Computed values

formula	space group	case	functional	remark	formation energy [eV per atom]
GaAl2Sb3	P3m1	-	PBEsol	-	-0.11
CaRu2BGe2	P4/mmm	-	LDA	doubtful: it includes the strain energy of another functional's geometry	-0.47
Y2ZrN3	P-3m1	-	r2SCAN	-	-2.03
Pb3TaTi2O9	P-3m1	-	MACE-MPA-0 (machine-learned potential)	-	-2.40
YCrGa5	P4/mmm	spins ferromagnetic	PBEsol	-	-0.32
Mg3La3Pt2Li	P-62m	-	SCAN	doubtful: it includes the strain energy of another functional's geometry	-0.73
MgZn4S3Te2	R3m	-	r2SCAN	-	-0.80
Pb4S3Te	C2/m	-	PET-OMat-S (machine-learned potential)	-	-0.49